1. AgBi2Cl8 [P-1]: r2SCAN+rVV10 shifted to the HSE06 gap computed E_onset − Eg 0.02 eV, direct absorption edge (α = 10 μm⁻¹) 1.70 eV, linear absorption coefficient (direct transitions, 589 nm) 0.0092 per μm, maximum theoretical PV efficiency for a 0.5-micrometer-thick absorber (direct absorption only) 16.2 %
2. Al(OH)2Cl·2H2O [C2/c]: r2SCAN+rVV10 band gap pressure coefficient 15.8 meV/GPa, computed V(dE_g/dV) -0.52 eV, computed dE_g^dir/d ln V -1.29 eV, bulk modulus −V(∂P/∂V) 32.8 GPa
3. La₂ZrAg [P4/mmm, tetragonal]: DFT (r2SCAN) ωp 3.41 eV, Fermi-surface rms average of vF 3.73 ×10⁵ m/s, ρ·λ 16.9 ×10⁻¹⁶ Ω m², plasma frequency along the direction where it is lowest 3.09 eV, max. plasma freq. 3.56 eV, ρλ product along the best axis 15.2 ×10⁻¹⁶ Ω m²
4. ZnCoTi(PO₄)₃ [R3c, rhombohedral]: r2SCAN+U enthalpy of formation -2.37 eV per atom
5. Nb5Mo4Al [P4/mmm]: DFT (r2SCAN) real part of the dielectric function at 633 nm -2.8, imaginary permittivity ε″ at 633 nm 32
6. CsRb2ZnF6 [P21/c]: DFT (r2SCAN) volume per atom 19.5 Å³/atom
7. BaAgPuS₃ [Cmcm, orthorhombic]: r2SCAN+rVV10 density of states effective mass for electrons 5.0 m0, effective conduction band density of states (300 K) 2.8e+20 cm^-3, energy of the next same-spin conduction band above the lowest conduction band 0.03 eV, E_CBM(opposite spin) − E_CBM 0.66 eV, mh* 1.3 m0, hole DOS effective mass 0.91 m0
8. Sr₃CoTaO₇ [Fmm2, orthorhombic]: hybrid DFT (HSE06) computed energy band gap 1.95 eV